Computed values

| Formula | Space group | System | Functional | Remark | Result |
|---|---|---|---|---|---|
| gallium arsenide | - | vacancy-gallium pair (VAs–GaAs), ground-state structure at each charge state q | DD-r2SCAN | - | lowest principal elastic dipole moment at charge 0 (positive sign: defect expands the lattice) -11.9 eV; intermediate principal elastic dipole component, charge 0 (sign convention: positive = expansive) -1.9 eV; highest principal component of the elastic dipole tensor, P_max (charge state 0, positive for expansion of the host) 3.4 eV |
| alpha-alumina | - | zirconium-chlorine pair (ZrAl–ClO), ground-state structure at each charge state q | HSE | the spin is unsure; the supercell may bias an open shell's anisotropy; not checked against measurements | lowest principal elastic dipole moment at charge 0 (positive sign: defect expands the lattice) 28.8 eV; intermediate principal elastic dipole component, charge 0 (sign convention: positive = expansive) 41.2 eV; highest principal component of the elastic dipole tensor, P_max (charge state 0, positive for expansion of the host) 48.0 eV |
| diamond cubic Si | Fd-3m | As on Si's site next to Pt on Si's site, in its lowest form at each charge | DD-r2SCAN | - | lowest principal elastic dipole moment at charge 0 (positive sign: defect expands the lattice) -8.0 eV; intermediate principal elastic dipole component, charge 0 (sign convention: positive = expansive) -0.4 eV; highest principal component of the elastic dipole tensor, P_max (charge state 0, positive for expansion of the host) 9.3 eV |
| 4H-silicon carbide | P63mc | nitrogen-titanium pair (N_i–Ti_Si), ground-state structure at each charge state q | HSE | the spin is unsure; not checked against measurements | lowest principal value of the force dipole tensor at defect charge q = +1, Fermi level at the top of the valence band (positive when it dilates the crystal) 13.5 eV; P_2 (principal elastic dipole components ordered P_1 ≤ P_2 ≤ P_3, positive = expansive), q = +1, E_F = E_VBM 15.8 eV; highest principal component of the elastic dipole tensor, P_max (charge state +1, Fermi level at the valence band maximum, positive for expansion of the host) 30.0 eV |